SiFI3 adsorbed on Si-terminated Mo3Si(110) / r2SCAN+rVV10//rev-vdW-DF2 (remark: the same calculation in rev-vdW-DF2 missed its lab check on binding energies; some starts fell apart, so it may be short-lived) / adsorption free energy in the harmonic approximation at 200 °C and 10 Pa -0.92 eV / adsorption free energy in the harmonic approximation at 300 °C and 10 Pa -0.65 eV / adsorption free energy in the harmonic approximation at 400 °C and 10 Pa -0.38 eV
4H-carborundum in P6_3mc, Sb dopant on a C site (Sb(C)), 4H polytype, hexagonal (h) C site, neutral, 1 unpaired electron, 1e20 defects/cm³, averaged over directions / PBEsol (partly with r2SCAN force constants) + T-matrix and Boltzmann transport (remark: the same calculation in r2SCAN missed its lab check; leaves out scattering by the defect's spin or reorientation; from a small supercell, whose images affect the defect strongly; sensitive to a small gap between the defect's levels) / κL (300 K, boundary MFP 20 nm) 23.8 W/m-K / κL (300 K, boundary MFP 100 nm) 49.1 W/m-K / κL (300 K, boundary MFP 1000 nm) 76.3 W/m-K
the reaction CH2N* → CH2* + N* on Ni(111) / harmonic transition-state theory on RPBE//rev-vdW-DF2 / log10(k1/s⁻¹), forward step, T = 200 °C -2.4 / log10(k1/s⁻¹), forward step, T = 300 °C 0.3 / log10(k1/s⁻¹), forward step, T = 400 °C 2.2 / log10(k_rev/s⁻¹) at 300 °C, per site at unit coverages 3.2
amorphous SiO2 film surface with an areal OH density of 4.1/nm², MoCl5 adsorbed on a full inhibitor layer of phenylphosphonic acid (bound by PhPO3H2 + OH* → PC6H6O3* + H2O; 3.4 per nm²), less one molecule per cell,, 1.45 nm² cell / optB88-vdW//r2SCAN+rVV10 (remark: not checked against measurements; one patch of a glass that a learned potential made; the slab has a lower form) / adsorption energy of the intact molecule, negative when bound -1.89 eV
Si dangling-bond center (•Si≡N3) with its Si replaced by Sb near the interface between SiO2 and the underlying Si3N4, 2.0 Å into the amorphous Si3N4 from interface 1 / HISS (remark: one site in one model; the glass itself may hold the carrier; the defect moves or rebonds away from this site; the same calculation in HSE06 missed its lab check) / thermodynamic charge-state transition energy (0/-2) measured from the valence band top of amorphous Si3N4 4.36 eV
clean (100) facet of TiN, ordered monolayer of the phosphonic acid C12H11O3P (R-PO(OH)2 → RPO3H* + ½ H2, R = biphenyl-4-yl), 3.74 molecules per nm², 1 per cell / BEEF-vdW on rev-vdW-DF2 geometries (remark: this kind of calculation missed its lab check; such changes were mostly too negative) / WF shift vs. uncoated substrate 0.28 eV
Mo(110)-(2×1) with 0.5 ML of O in threefold hollow sites, F atom (bonded to H, and to Mo of the surface; donating an H bond to O) of intact adsorbed HF, coverage 0.89 per nm² / r2SCAN ΔSCF on r2SCAN+rVV10 geometries (remark: its lab check passed, but had no case like this; at best metastable, as a reacted form is lower) / F 1s binding energy (referenced to the Fermi level, calibrated to one measured line) 686.08 eV
gaseous CrF3, name: chromium trifluoride / ωB97M-V without VV10//ωB97X-D3(BJ) / permanent dipole moment (PDM) 0.01 D
dimerized Si(100) (2×1) with a monolayer of Cl, one on each dimer atom, O atom (bonded to 2 Si of the surface) of reacted H2O2 (split into H2O (with no bond to the surface) and O (on Si)), coverage 0.85 per nm² / HSE06 ΔSCF on r2SCAN+rVV10 geometries (remark: not checked against measurements; other products may be lower) / O 1s binding energy shift relative to the O atom bonded to H and O in gas-phase H2O2 -3.92 eV
polar orthorhombic (Pca21) ZrO2 with Ti on 6.25% of the cation sites, (001) film at +2% biaxial strain, one quasi-random Zr30Ti2O64 cell, lowest unconstrained path found for polarization reversal in 32 formula units / DFT (r2SCAN) (remark: not checked against measurements; the path passes a structure below both polar states; its saddle is one of uniform reversal) / activation barrier for ferroelectric switching 1.0 meV per formula unit
SiN:H (amorphous, H content 20 at.%, model Si44N62H26), reaction Si-N + HBr → Si-Br + H-N of one molecule with one Si-N bond, at one 1.74 Å bond picked as typical, with the attacked Si bonded to 4 N, and the leaving N to 3 Si at angles of 116° and 126° to the bond, in the product / r2SCAN+rVV10 (remark: the glass is a bond-switching model; the molecule splits at another bond first) / Si···N separation of the attacked centre and the leaving atom 2.90 angstrom / d(Si–Br) between the attacked atom and the Br from the molecule 2.29 angstrom / Br(molecule)–H(transferred) distance 4.76 angstrom / N(leaving)–H(transferred) distance 1.02 angstrom
amorphous In-Ga-O with In:Ga = 1:1, Ga atom (neighbours O at 1.87, 1.88, 1.88, 1.93 and 2.11 Å; nearest metal Ga at 3.12 Å; 5.09 Å from the defect) at an O vacancy holding one H (charge 0; as H on metal; the missing O was bonded to 3 In and 1 Ga; nearest metals In at 1.6 Å, Ga at 2.2 Å, In at 2.3 Å, In at 3.3 Å and Ga at 3.6 Å) / HSE06 on r2SCAN geometries (remark: not checked against measurements; a learned potential made the glass; this method's Ga and In couplings were 30 to 70% too small in two measured radicals; the isotropic part lacks core polarization; this form is never the stable one in HSE06) / isotropic hyperfine coupling a_iso of gallium-69 25.2 MHz / ⁶⁹Ga hyperfine tensor eigenvalue closest to zero 23.3 MHz / ⁶⁹Ga hyperfine principal value (intermediate in magnitude) 23.6 MHz / ⁶⁹Ga hyperfine coupling Azz (largest-magnitude principal value) 28.7 MHz
hydroxylated (-111) face of monoclinic-phase ZrO2 bearing 4.5 bridging OH groups per square nanometer, C atom (in C6H5S; bonded to H and 2 C; one of 5 alike) of reacted PhSH (split into C6H5S (on Zr) and H (on O)), coverage 0.75 per nm² / HSE06 ΔSCF on r2SCAN+rVV10 geometries (remark: not checked against measurements; other products may be lower) / core-level C 1s binding-energy shift (relative to C bonded to H and 2 C in gaseous PhSH, 1.39 and 1.40 Å from its heavy neighbours) -1.36 eV
La_Hf–V_O pair at the 180° (100) DW in polar o-phase Hf0.5Zr0.5O2 (Pca2_1), with the tetragonal pattern kept and the polar layers in register, cations ordered in planes that alternate along c, charge +1, defect at (0, 0, 0) and (0.25, -0.25, 0.25) of the non-polar parent's cell, 3-fold O site, one defect per 51 Å² of wall / PBEsol on r2SCAN+rVV10 geometries (remark: not checked against measurements; the defect changes its form as the wall passes; the defect's form is only metastable; uncorrected for its images' field, which can attract the wall) / absolute value of the defect energy difference between the two domains 0.445 eV
Si40O70 model of amorphous SiOₓ with x = 1.75, reaction Si-O + NH3 → Si-NH2 + H-O of one molecule with one Si-O bond, mean over 3 typical bonds / r2SCAN on r2SCAN+rVV10 geometries (remark: barely checked against measurements; the glass is a bond-switching model; probably about 0.2 eV too low, to judge by coupled cluster on molecules; at some sites the attacked bond doesn't fully break) / relative TS energy ΔETS (w.r.t. the gas-phase reactant and guest-free glass) 2.13 eV
Ta(NtBu)(NEt2)3 adsorbed on hydroxylated monoclinic HfO2(-111), with 2.3 terminal OH and 2.3 bridging OH per nm², coverage 0.57 per nm², reacted: TaC16H40N4 (with H from the surface, on O) / r2SCAN+rVV10 (remark: not checked against measurements; other products may be lower) / reactive adsorption energy from the gas (negative if exothermic) -1.85 eV